Computed values

HSE06 predicts that Ba2NiN2 (I4/mmm) has a max. atomic spin moment m_s of 1.269 Bohr magnetons.

PET-OMat-S (machine-learned potential) gives FePtNi4 (P2/m) an incompressibility of 101 GPa.

MS1 predicts that the (1 1 0) surface of sodium gallate (I-42d) (film thickness 5.5 Å) has a valence band maximum below the vacuum level of 5.6 eV.

r2SCAN predicts that Ir2Ag3PtNi2Al8 (Amm2) has an average nearest-neighbor distance around Ag (CN = 12) of 2.779 Å.

PET-OMat-S (machine-learned potential) gives As substituting for Sb (site 5 of 5) in Ga5AlPSb5 (P1) (1 in 10) a substitution energy E_sub of -0.5 eV.

PBEsol+DMFT predicts that TiNiAl5 (P4/mmm) has a largest screened d-shell local moment in the paramagnetic phase of 0.185 Bohr magnetons and a max. instantaneous d moment of 1.663 Bohr magnetons.

PET-OMAD-S+D3(BJ) (machine-learned potential) gives Rb2Li4Br5Cl (C2) an incompressibility of 24 GPa.

r2SCAN gives a slab cut parallel to the (010) plane of ScAu5 (about 8 Å thick, with nickel in place of the outermost gold) (remark: doubtful) a vacuum work function of 3.9 eV.